Relaxed structures from a DFT study of atomic Si adsorbed on Si-terminated Mo3Si(110) precovered with 17.7 Si per nm²

They can include metastable forms and reference structures, such as a clean host or a free molecule. Learned potentials proposed many of the starting structures, and made any amorphous part.

A slab (Mo48Si49), relaxed in rev-vdW-DF2 with the first 32 atoms held:
97
Lattice="11.9807 0 0 -3.9936 11.2955 0 0 0 25" pbc="T T F"
Si 5.99 0 6
Si 9.984 1.412 6
Si 1.997 2.824 6
Si 5.99 4.236 6
Si -1.997 5.648 6
Si 1.997 7.06 6
Si 5.99 8.472 6
Si -1.997 9.884 6
Mo 0.499 0.706 6.865
Mo 3.494 0.706 6.865
Mo -0.499 3.53 6.865
Mo 8.486 3.53 6.865
Mo 4.493 6.354 6.865
Mo 7.488 6.354 6.865
Mo 0.499 9.178 6.865
Mo 3.494 9.178 6.865
Mo 7.987 0.706 7.729
Mo 5.99 2.118 7.729
Mo 3.994 3.53 7.729
Mo 1.997 4.942 7.729
Mo 0 6.354 7.729
Mo -1.997 7.766 7.729
Mo 7.987 9.178 7.729
Mo 5.99 10.589 7.729
Mo 1.498 2.118 8.594
Mo 10.483 2.118 8.594
Mo 6.489 4.942 8.594
Mo 9.485 4.942 8.594
Mo 2.496 7.766 8.594
Mo 5.491 7.766 8.594
Mo -1.498 10.589 8.594
Mo 1.498 10.589 8.594
Si 0 4.236 9.449
Si 3.987 9.856 9.438
Si 0.017 0.011 9.46
Si 3.974 1.399 9.464
Si 7.997 2.858 9.46
Si 4.013 5.661 9.464
Si 7.97 7.039 9.474
Si 0.014 8.495 9.457
Mo 9.464 0.663 10.273
Mo 6.526 0.767 10.27
Mo 5.46 3.475 10.294
Mo 2.54 3.574 10.297
Mo 1.476 6.304 10.299
Mo -1.47 6.422 10.282
Mo -2.557 9.131 10.3
Mo 6.54 9.209 10.306
Mo 1.983 0.695 11.216
Mo 0.011 2.143 11.165
Mo 10.01 3.563 11.167
Mo 7.999 4.961 11.233
Mo 5.998 6.35 11.23
Mo 3.982 7.737 11.195
Mo 2.011 9.19 11.172
Mo 0.01 10.616 11.176
Mo -0.435 7.862 12.076
Mo 4.46 10.485 12.057
Mo 4.425 2.044 12.225
Mo 7.597 2.167 12.166
Mo 0.48 4.873 12.184
Mo 3.53 5.012 12.174
Mo 7.532 10.683 12.213
Mo 8.421 7.748 12.266
Si 6.122 0.117 12.682
Si 9.949 1.3 12.693
Si 2.023 2.906 12.723
Si 5.904 4.107 12.714
Si -1.886 5.784 12.651
Si 1.879 7.025 12.72
Si 6.024 8.543 12.72
Si -1.981 9.762 12.663
Si 0.764 9.62 13.475
Si 3.227 0.426 13.625
Si 0.588 1.137 13.625
Si -0.903 3.192 13.572
Si 7.263 5.88 13.635
Si 4.818 6.523 13.647
Si 3.292 8.893 13.567
Si 8.686 3.818 13.665
Si 8.097 0.624 14.283
Si 2.121 5.188 14.347
Si 5.988 10.495 14.312
Si 6.055 2.18 14.361
Si 3.886 3.507 14.408
Si 8.446 9.652 14.449
Si -1.7 6.331 14.905
Si -0.305 8.18 14.955
Si 0.068 4.485 15.221
Si 1.933 7.384 15.238
Si 8.079 7.449 15.202
Si 5.63 8.213 15.234
Si 1.974 11.081 15.237
Si 1.741 2.491 15.33
Si 5.998 4.394 15.37
Si -1.417 10.36 15.518
Si 3.423 9.059 16.022

A slab (Mo48Si49), relaxed in rev-vdW-DF2 with the first 32 atoms held:
97
Lattice="11.9807 0 0 -3.9936 11.2955 0 0 0 25" pbc="T T F"
Si 5.99 0 6
Si 9.984 1.412 6
Si 1.997 2.824 6
Si 5.99 4.236 6
Si -1.997 5.648 6
Si 1.997 7.06 6
Si 5.99 8.472 6
Si -1.997 9.884 6
Mo 0.499 0.706 6.865
Mo 3.494 0.706 6.865
Mo -0.499 3.53 6.865
Mo 8.486 3.53 6.865
Mo 4.493 6.354 6.865
Mo 7.488 6.354 6.865
Mo 0.499 9.178 6.865
Mo 3.494 9.178 6.865
Mo 7.987 0.706 7.729
Mo 5.99 2.118 7.729
Mo 3.994 3.53 7.729
Mo 1.997 4.942 7.729
Mo 0 6.354 7.729
Mo -1.997 7.766 7.729
Mo 7.987 9.178 7.729
Mo 5.99 10.589 7.729
Mo 1.498 2.118 8.594
Mo 10.483 2.118 8.594
Mo 6.489 4.942 8.594
Mo 9.485 4.942 8.594
Mo 2.496 7.766 8.594
Mo 5.491 7.766 8.594
Mo -1.498 10.589 8.594
Mo 1.498 10.589 8.594
Si 0.007 8.478 9.445
Si 11.977 0.006 9.469
Si 3.975 1.399 9.453
Si 8.003 2.837 9.458
Si -0.002 4.237 9.453
Si 4.006 5.658 9.461
Si 7.972 7.036 9.455
Si 3.981 9.858 9.462
Mo 9.456 0.661 10.301
Mo 6.534 0.752 10.286
Mo 5.473 3.473 10.28
Mo 2.534 3.586 10.301
Mo 1.468 6.298 10.307
Mo -1.458 6.394 10.305
Mo -2.543 9.146 10.287
Mo 6.509 9.212 10.321
Mo -0.017 10.58 11.134
Mo 1.974 0.685 11.188
Mo 0.018 2.153 11.154
Mo 10.005 3.538 11.174
Mo 7.992 4.907 11.181
Mo 5.99 6.333 11.202
Mo 3.986 7.729 11.2
Mo 1.976 9.165 11.181
Mo 4.43 2.062 12.126
Mo 8.406 7.667 12.065
Mo -0.511 7.826 12.125
Mo 4.45 10.441 12.128
Mo 7.577 2.119 12.237
Mo 0.486 4.864 12.223
Mo 3.554 5.029 12.199
Mo 7.537 10.722 12.212
Si 6.048 0.072 12.678
Si 9.929 1.318 12.72
Si 2.059 2.877 12.709
Si 5.933 4.126 12.719
Si -1.901 5.741 12.728
Si 1.849 7.047 12.7
Si -2.116 9.717 12.736
Si 6.106 8.541 12.771
Si 3.301 0.386 13.497
Si 0.645 9.574 13.491
Si 0.392 1.31 13.619
Si 7.333 5.934 13.599
Si 3.246 8.893 13.573
Si -0.998 3.326 13.658
Si 8.61 3.831 13.72
Si 4.849 6.607 13.663
Si 8.08 0.526 14.372
Si 5.921 2.118 14.354
Si 3.888 3.559 14.381
Si 2.183 5.398 14.375
Si 5.987 10.409 14.415
Si 8.265 7.881 14.727
Si -3.45 10.284 14.691
Si -1.54 6.867 14.801
Si 1.73 2.643 15.23
Si 0.106 4.695 15.238
Si 1.88 11.161 15.212
Si 6.058 4.384 15.309
Si 2.462 7.566 15.408
Si 5.88 8.085 15.369
Si 0.167 8.385 15.465
Si 2.333 0.313 15.657
Si 0.158 10.422 16.847

A slab (Mo48Si49), relaxed in rev-vdW-DF2 with the first 32 atoms held:
97
Lattice="11.9807 0 0 -3.9936 11.2955 0 0 0 25" pbc="T T F"
Si 5.99 0 6
Si 9.984 1.412 6
Si 1.997 2.824 6
Si 5.99 4.236 6
Si -1.997 5.648 6
Si 1.997 7.06 6
Si 5.99 8.472 6
Si -1.997 9.884 6
Mo 0.499 0.706 6.865
Mo 3.494 0.706 6.865
Mo -0.499 3.53 6.865
Mo 8.486 3.53 6.865
Mo 4.493 6.354 6.865
Mo 7.488 6.354 6.865
Mo 0.499 9.178 6.865
Mo 3.494 9.178 6.865
Mo 7.987 0.706 7.729
Mo 5.99 2.118 7.729
Mo 3.994 3.53 7.729
Mo 1.997 4.942 7.729
Mo 0 6.354 7.729
Mo -1.997 7.766 7.729
Mo 7.987 9.178 7.729
Mo 5.99 10.589 7.729
Mo 1.498 2.118 8.594
Mo 10.483 2.118 8.594
Mo 6.489 4.942 8.594
Mo 9.485 4.942 8.594
Mo 2.496 7.766 8.594
Mo 5.491 7.766 8.594
Mo -1.498 10.589 8.594
Mo 1.498 10.589 8.594
Si -0.005 4.232 9.439
Si 0.009 0.011 9.466
Si 3.973 1.396 9.469
Si 7.99 2.84 9.455
Si 4.011 5.649 9.46
Si 7.974 7.043 9.466
Si 0.001 8.483 9.453
Si 3.98 9.855 9.453
Mo 6.524 0.75 10.29
Mo 9.457 0.662 10.287
Mo 5.461 3.475 10.298
Mo 2.541 3.569 10.304
Mo 1.479 6.313 10.3
Mo -1.479 6.417 10.3
Mo -2.554 9.136 10.3
Mo 6.534 9.223 10.3
Mo 9.979 3.53 11.143
Mo 1.966 0.699 11.224
Mo -0.005 2.126 11.162
Mo 7.989 4.93 11.21
Mo 6.01 6.348 11.19
Mo 3.985 7.715 11.175
Mo 1.974 9.141 11.169
Mo -0.01 10.593 11.181
Mo 0.409 4.83 12.063
Mo 4.451 10.468 12.074
Mo 4.427 2.034 12.194
Mo 7.58 2.144 12.223
Mo 3.565 5.021 12.187
Mo 8.404 7.744 12.21
Mo -0.448 7.789 12.152
Mo 7.515 10.698 12.278
Si 6.088 0.08 12.701
Si 9.94 1.319 12.715
Si 2.013 2.981 12.746
Si 5.923 4.125 12.72
Si -1.967 5.768 12.684
Si 6.035 8.543 12.702
Si -1.98 9.742 12.677
Si 1.838 6.889 12.774
Si 3.269 8.835 13.452
Si 0.72 9.569 13.453
Si 3.246 0.426 13.592
Si 0.614 1.167 13.641
Si -0.866 3.236 13.6
Si 7.383 5.866 13.629
Si 4.94 6.552 13.594
Si 8.747 3.765 13.706
Si 8.06 0.579 14.323
Si 5.967 2.22 14.383
Si 3.808 3.485 14.411
Si 8.433 9.606 14.441
Si 5.91 10.42 14.37
Si 0.66 4.749 14.71
Si 2.842 5.79 14.724
Si -1.14 6.322 14.817
Si 8.243 7.397 15.227
Si 5.837 8.116 15.24
Si -0.173 8.397 15.25
Si 1.923 11.179 15.221
Si 1.642 2.587 15.372
Si 6.051 4.442 15.351
Si -1.512 10.47 15.496
Si 2.24 8.761 15.601
Si 3.899 7.167 16.486

A slab (Mo48Si49), relaxed in rev-vdW-DF2 with the first 32 atoms held:
97
Lattice="11.9807 0 0 -3.9936 11.2955 0 0 0 25" pbc="T T F"
Si 5.99 0 6
Si 9.984 1.412 6
Si 1.997 2.824 6
Si 5.99 4.236 6
Si -1.997 5.648 6
Si 1.997 7.06 6
Si 5.99 8.472 6
Si -1.997 9.884 6
Mo 0.499 0.706 6.865
Mo 3.494 0.706 6.865
Mo -0.499 3.53 6.865
Mo 8.486 3.53 6.865
Mo 4.493 6.354 6.865
Mo 7.488 6.354 6.865
Mo 0.499 9.178 6.865
Mo 3.494 9.178 6.865
Mo 7.987 0.706 7.729
Mo 5.99 2.118 7.729
Mo 3.994 3.53 7.729
Mo 1.997 4.942 7.729
Mo 0 6.354 7.729
Mo -1.997 7.766 7.729
Mo 7.987 9.178 7.729
Mo 5.99 10.589 7.729
Mo 1.498 2.118 8.594
Mo 10.483 2.118 8.594
Mo 6.489 4.942 8.594
Mo 9.485 4.942 8.594
Mo 2.496 7.766 8.594
Mo 5.491 7.766 8.594
Mo -1.498 10.589 8.594
Mo 1.498 10.589 8.594
Si 0.018 0.012 9.44
Si -0.004 4.233 9.445
Si 3.974 1.4 9.463
Si 7.996 2.846 9.45
Si 4.005 5.66 9.471
Si 7.982 7.045 9.467
Si 0.009 8.488 9.458
Si 3.981 9.863 9.456
Mo 9.453 0.666 10.28
Mo 6.52 0.765 10.271
Mo 5.453 3.475 10.291
Mo 2.536 3.58 10.314
Mo 1.467 6.293 10.302
Mo -1.455 6.422 10.296
Mo -2.517 9.136 10.312
Mo 6.525 9.206 10.293
Mo 0.03 2.143 11.146
Mo 1.994 0.697 11.19
Mo 10.013 3.519 11.172
Mo 8.014 4.927 11.183
Mo 6.002 6.335 11.212
Mo 3.982 7.751 11.203
Mo 1.971 9.168 11.165
Mo -0.004 10.601 11.201
Mo 4.471 10.47 12.105
Mo 7.594 10.706 12.059
Mo 4.411 2.062 12.218
Mo 7.58 2.163 12.166
Mo 0.489 4.838 12.194
Mo 3.547 5.036 12.208
Mo 8.416 7.734 12.185
Mo -0.48 7.84 12.186
Si -1.92 5.718 12.633
Si 6.135 0.086 12.665
Si 9.957 1.233 12.719
Si 5.924 4.107 12.695
Si 1.863 7.003 12.697
Si 6.09 8.582 12.697
Si 2.023 2.867 12.752
Si -2.054 9.779 12.783
Si 7.277 5.942 13.516
Si 0.72 9.643 13.522
Si 3.259 0.408 13.614
Si 0.454 1.137 13.623
Si -0.967 3.191 13.597
Si 4.735 6.692 13.63
Si 3.178 8.949 13.565
Si 8.634 3.824 13.709
Si 5.917 1.88 14.342
Si 8.166 0.655 14.355
Si 3.937 3.572 14.426
Si 2.116 5.198 14.357
Si 7.977 9.77 14.432
Si 5.532 9.983 14.587
Si -1.496 6.463 14.788
Si 8.278 7.482 15.034
Si 6.268 4.173 15.162
Si 0.057 4.494 15.212
Si 2.032 7.429 15.227
Si -0.247 8.36 15.223
Si 1.755 2.464 15.306
Si 2.024 10.97 15.299
Si -1.763 10.442 15.382
Si 4.267 8.131 15.695
Si 6.121 6.504 15.757
